formula; space group; case; functional; remark; result
Mo2CrMn3; R-3m; -; PET-OMat-S (machine-learned potential); -; V/N 13 Å^3/atom
orthorhombic BiSbOTe2; Cmc2_1, orthorhombic; -; MACE-MPA-0+D3(BJ) (machine-learned potential); -; enthalpy of formation -0.5 eV/atom
tetragonal Pd3Ni4; I4/mmm, tetragonal; -; r²SCAN; -; lowest zone-center optical phonon frequency (negative if imaginary) 81.94 cm⁻¹
rhombohedral Sn3In2Ni3; R-3m, rhombohedral; -; HISS; -; computed bandgap 0.0 eV
cubic AlCo2Ta; Fm-3m, cubic; -1% (110) biaxial strain; GGA-PBEsol; -; "D_calc 10.74 g/cm³; mean nearest-neighbour (NN) spacing 2.522 Å; d_min(Co–first shell) 2.521 Å; maximum first-shell bond length around cobalt 2.556 Å; lattice strain Δd/d_0 of the (110) planes 0.746 %"
rhombohedral BaRbCl3; R-3, rhombohedral; -; PET-OMat-S (machine-learned potential); -; enthalpy of formation -2.5 eV/atom
orthorhombic PbCuHf; Pnma, orthorhombic; -; r²SCAN; -; "D_calc 12.85 g/cm³; mean nearest-neighbour (NN) spacing 2.685 Å; length of lattice vector a 6.868 Å; cell length b 4.000 Å; unit-cell parameter c 8.453 Å; average of the 9 shortest interatomic distances from the Pb site 2.898 Å"
trigonal PdAg8; P-3m1, trigonal; -; HSE; -; density of states within about 0.2 eV of the Fermi energy 0.233 states/eV per atom
Ge3Sn2Se2Te3; C2/m; -; HSE; -; computed bandgap 0.0 eV
orthorhombic Ga3Co4V; Cmcm, orthorhombic; P = 5 GPa; r²SCAN; -; computed bandgap 0.0 eV
Pb4Cd2Se3Te3; Cm; at 3 GPa; GGA-PBEsol; -; V/N 27 Å^3/atom
rhombohedral CdMgC2N4; R-3m, rhombohedral; cell parameters taken from MgZnC2N4; r²SCAN; -; direction-averaged hole mass m_h (harmonic mean) 1.033 m₀
Pd6AuCu; P4/mmm; -; PET-MAD-S 1.6 (machine-learned potential); -; V/N 15 Å^3/atom
LiZrCoSi; F-43m; -; r²SCAN; -; V/N 13 Å^3/atom
trigonal Al5InP2As4; P3m1, trigonal; -1.5% (0001) biaxial strain, out-of-plane dimension fixed; PBEsol+SOC; -; direction-averaged hole mass m_h (harmonic mean) 0.247 m₀
tetragonal Ni12NbZrSb2; I4/mmm, tetragonal; -; r²SCAN; -; "D_calc 9.395 g/cm³; mean nearest-neighbour (NN) spacing 2.574 Å; length of lattice vector a 7.371 Å; unit-cell parameter c 7.365 Å; average of the 12 shortest interatomic distances from the Ni site 2.606 Å"
triclinic C12H11Cl3CoN6; P-1, triclinic; P = 0.5 GPa; OFR2; -; maximum local spin moment 2.469 μ_B
TaVP2O10; P4mm; at 2 GPa; HSE; -; "absorption edge at α = 10 μm⁻¹ 3.673 eV; 589 nm reflectivity 10.78 %; 589 nm refractive index 1.978; imaginary refractive index (589 nm) 0.000; 193 nm refractive index 2.025; imaginary refractive index (193 nm) 0.337"
rhombohedral Bi2CdS4; R-3m, rhombohedral; uniaxial strain ∥ [1-100]: +0.75%; r2SCAN+D3(BJ); -; computed bandgap 1.2 eV
trigonal ZrLi2Br6; P-31m, trigonal; -; rev-vdW-DF2; doubtful; CBM effective mass 3.03 m₀
rhombohedral Y3C2; R-3m, rhombohedral; -; r²SCAN; -; computed bandgap 0.0 eV
Ta2W9Mo; P-3m1; +1.6% biaxial strain in the (11-20) plane; r²SCAN; -; V/N 17 Å^3/atom
Mg3CdTi4N8; P1; -; HSE06+BSE; -; BSE refractive index at 589 nm 2.751
rhombohedral Co4Ir3; R3m, rhombohedral; uniaxial strain ∥ [1-100]: +2%; r²SCAN; -; magnetic moment 1.2 μB per atom